DFT results

gas-phase dissociative electron attachment e⁻ + GaCl2(OMe) → GaCl(OMe) + Cl⁻ by CCSD(T)//ωB97X-D3(BJ) (remark: not checked against measurements) -> reaction threshold energy from thermochemistry at 0 K 0.73 eV
FeBr⁻ + O dissociation channel of electron attachment to an isolated FeOBr molecule by r2SCAN-D4//ωB97X-D3(BJ) (remark: not checked against measurements) -> reaction threshold energy from thermochemistry at 0 K 3.38 eV
dissociation of an isolated YCl3(C2H4) molecule into YCl2(C2H4) and Cl⁻ upon capture of a free electron by B2GP-PLYP-D3(BJ)//ωB97X-D3(BJ) (remark: not checked against measurements) -> reaction threshold energy from thermochemistry at 0 K 1.36 eV
ionizing electron–TaF(OH) collision producing TaF + OH⁺ + 2e in the gas phase by ωB97M-V//ωB97X-D3(BJ) (remark: not checked against measurements; a ground state's spin is unsure) -> reaction threshold energy from thermochemistry at 0 K 18.27 eV
gas-phase dissociative ionization e⁻ + Ru(PhEt)(dmbd) → Ru(PhEt) + dmbd⁺ + 2 e⁻, PhEt: ethylbenzene, dmbd: 2,3-dimethylbutadiene by ωB97M-V//ωB97X-D3(BJ) (remark: not checked against measurements; the double hybrid and the other functionals disagree) -> reaction threshold energy from thermochemistry at 0 K 11.92 eV
gas-phase dissociative ionization e⁻ + HNsBu2 → CH3CHNHCH(CH3)CH2CH3⁺ + C2H5 + 2 e⁻, parent molecule: di-sec-butylamine by r2SCAN-D4//ωB97X-D3(BJ) -> reaction threshold energy from thermochemistry at 0 K 8.10 eV
dissociative ionization of gaseous GeH3F into GeH3 + F⁺ + 2 e⁻ by electron impact by r2SCAN-D4//ωB97X-D3(BJ) (remark: not checked against measurements) -> reaction threshold energy from thermochemistry at 0 K 22.78 eV
gas-phase dissociative electron attachment e⁻ + TiCpH2 → TiCpH⁻ + H by CCSD(T)//ωB97X-D3(BJ) (remark: not checked against measurements; a ground state's spin is unsure) -> reaction threshold energy from thermochemistry at 0 K 2.29 eV
the gas-phase ion-pair formation e⁻ + i-Si4H10 → SiH(SiH3)2⁻ + SiH3⁺ + e⁻ by B2GP-PLYP-D3(BJ)//ωB97X-D3(BJ) (remark: not checked against measurements) -> reaction threshold energy from thermochemistry at 0 K 9.09 eV
dissociative ionization of gaseous TiH2F into TiHF + H⁺ + 2 e⁻ by electron impact by r2SCAN-D4//ωB97X-D3(BJ) (remark: not checked against measurements) -> reaction threshold energy from thermochemistry at 0 K 16.25 eV
gas-phase ion-pair formation e⁻ + ZnMe(NMe2) → ZnMe⁺ + NMe2⁻ + e⁻ by B2GP-PLYP-D3(BJ)//ωB97X-D3(BJ) (remark: not checked against measurements) -> reaction threshold energy from thermochemistry at 0 K 9.75 eV
gas-phase ion-pair formation e⁻ + SiH3Et → SiH2Et⁺ + H⁻ + e⁻ by ωB97M-V//ωB97X-D3(BJ) (remark: not checked against measurements) -> reaction threshold energy from thermochemistry at 0 K 10.12 eV
the gas-phase dissociative electron attachment e⁻ + P(iPr)Cl2 → PCl2 + iPr⁻ by ωB97M-V//ωB97X-D3(BJ) (remark: not checked against measurements) -> reaction threshold energy from thermochemistry at 0 K 3.13 eV
gas-phase dissociative ionization e⁻ + YMe2(OH) → YMe2⁺ + OH + 2 e⁻ by B2GP-PLYP-D3(BJ)//ωB97X-D3(BJ) (remark: not checked against measurements) -> reaction threshold energy from thermochemistry at 0 K 11.16 eV
neutral loss of OAc on electron ionization of gaseous Zn(OAc)2 (products: Zn(OAc)⁺ + OAc + 2 e⁻) by PBE0-D3(BJ)//ωB97X-D3(BJ) (remark: not checked against measurements) -> reaction threshold energy from thermochemistry at 0 K 12.21 eV
dissociation of an isolated WF3(OH) molecule into WF2(OH) and F⁻ upon capture of a free electron by PBE0-D3(BJ)//ωB97X-D3(BJ) (remark: not checked against measurements; a ground state's spin is unsure) -> reaction threshold energy from thermochemistry at 0 K 2.05 eV
gas-phase dissociative electron attachment e⁻ + SeMe(SH) → Se(SH)⁻ + CH3 by r2SCAN-D4//ωB97X-D3(BJ) (remark: not checked against measurements) -> reaction threshold energy from thermochemistry at 0 K 0.31 eV
gas-phase dissociative ionization e⁻ + PCl2(NEtMe) → PCl(NEtMe)⁺ + Cl + 2 e⁻ by r2SCAN-D4//ωB97X-D3(BJ) (remark: not checked against measurements) -> reaction threshold energy from thermochemistry at 0 K 10.03 eV
gas-phase dissociative electron attachment e⁻ + Sn(OH)(dmap) → Sn(OH) + dmap⁻, dmap: 1-dimethylamino-2-propoxo by PBE0-D3(BJ)//ωB97X-D3(BJ) (remark: not checked against measurements) -> reaction threshold energy from thermochemistry at 0 K 2.32 eV
gas-phase dissociative ionization e⁻ + BH3(PMe3) → BH2(PMe3)⁺ + H + 2 e⁻ by CCSD(T)//ωB97X-D3(BJ) (remark: not checked against measurements) -> reaction threshold energy from thermochemistry at 0 K 9.73 eV
SiHCl2⁻ + H dissociation channel of electron attachment to an isolated SiH2Cl2 molecule by CCSD(T)//ωB97X-D3(BJ) (remark: not checked against measurements) -> reaction threshold energy from thermochemistry at 0 K 1.57 eV
the gas-phase dissociative ionization e⁻ + Si(O)H(OH) → SiO(OH) + H⁺ + 2 e⁻ by r2SCAN-D4//ωB97X-D3(BJ) (remark: not checked against measurements) -> reaction threshold energy from thermochemistry at 0 K 17.16 eV
gas-phase dissociative electron attachment e⁻ + SiMeBr3 → SiMeBr2 + Br⁻ by PBE0-D3(BJ)//ωB97X-D3(BJ) (remark: not checked against measurements) -> reaction threshold energy from thermochemistry at 0 K 0.62 eV
reaction GeH2(C2H4)(g) + e⁻ → GeH2⁻(g) + C2H4(g) by B2GP-PLYP-D3(BJ)//ωB97X-D3(BJ) (remark: not checked against measurements) -> reaction threshold energy from thermochemistry at 0 K -0.25 eV